First-principles data

When the (10-10) surface of nickeline (NiAs) [P63/mmc] (12.7 Å film) is calculated with optB88-vdW, the electronic density of states near the Fermi level (within about 0.2 eV) is 0.629 states/eV per atom.

We ran WC on rock salt titanium nitride and found that its electronic density of states near the Fermi level (within about 0.2 eV) is 0.401 states/eV per atom and its ⟨vF⟩ is 7.357 10⁵ m/s.

When the HfTiGe2Si2 (110) surface [F222, no. 22] (t_film = 6.4 Å) is calculated with DFT-PBEsol, the electronic density of states near the Fermi level (within about 0.2 eV) is 0.478 states/eV per atom.

When In [Im-3m] is calculated with DFT (LDA), the electronic density of states near the Fermi level (within about 0.2 eV) is 0.474 states/eV per atom and the ⟨vF⟩ is 14.55 10⁵ m/s.

We ran rSCAN on TaPbPCl [P3m1, no. 156] and found that its electronic density of states near the Fermi level (within about 0.2 eV) is 0.333 states/eV per atom.

We ran optB88-vdW on a thin film exposing the (100) face of PdNiGeSi (about 8 Å thick, orientation given in the ordered crystal's axes, with zirconium in place of the outermost germanium) and found that its electronic density of states near the Fermi level (within about 0.2 eV) is 0.319 states/eV per atom.

When a thin film exposing the (110) face of PtAl intermetallic (about 13 Å thick, with gallium in place of the outermost aluminum) is calculated with DFT-PBE, the electronic density of states near the Fermi level (within about 0.2 eV) is 0.386 states/eV per atom.

We ran DFT-r2SCAN on the β-iron monoboride (010) surface [Pnma, no. 62] (t_film = 7.4 Å) and found that its electronic density of states near the Fermi level (within about 0.2 eV) is 0.509 states/eV per atom, its spin polarization ratio near the Fermi energy is -54.83 % and its largest on-site spin moment is 2.177 μ_B.

When a (010)-oriented surface of PtCu3 intermetallic [C2/m, no. 12] (t_film = 4.1 Å) is calculated with r²SCAN+rVV10, the electronic density of states near the Fermi level (within about 0.2 eV) is 0.442 states/eV per atom.

We ran DFT-PBEsol on a thin film exposing the (111) face of LiZn intermetallic (about 14 Å thick, with palladium in place of the outermost lithium) (remark: doubtful) and found that its electronic density of states near the Fermi level (within about 0.2 eV) is 0.309 states/eV per atom.

We ran r²SCAN+rVV10 on Heusler Ni2MnSn and found that its electronic density of states near the Fermi level (within about 0.2 eV) is 0.503 states/eV per atom, its ⟨vF⟩ is 5.739 10⁵ m/s, its spin polarization ratio near the Fermi energy is -22.76 % and its largest on-site spin moment is 3.833 μ_B.

We ran DFT-r2SCAN on the MoGeSi (010) surface [Fdd2, no. 43] (t_film = 6.6 Å) and found that its electronic density of states near the Fermi level (within about 0.2 eV) is 0.523 states/eV per atom.

When a (11-20)-oriented surface of NbMoN2 (niobium molybdenum nitride) [P-6m2, no. 187] (t_film = 4.3 Å) is calculated with DFT-PBEsol, the electronic density of states near the Fermi level (within about 0.2 eV) is 0.605 states/eV per atom.

When the face-centered cubic hafnium (110) surface (t_film = 4.7 Å) is calculated with rSCAN, the electronic density of states near the Fermi level (within about 0.2 eV) is 1.070 states/eV per atom.

We ran DFT-PBEsol on Ta2Nb3CN4 [I4/mmm, no. 139] (remark: doubtful: the k-mesh, or the interpolation on it, may be too coarse) and found that its electronic density of states near the Fermi level (within about 0.2 eV) is 0.416 states/eV per atom.

When the fcc aluminum (001) surface (t_film = 16.1 Å) is calculated with DFT-r2SCAN (remark: doubtful), the electronic density of states near the Fermi level (within about 0.2 eV) is 0.429 states/eV per atom.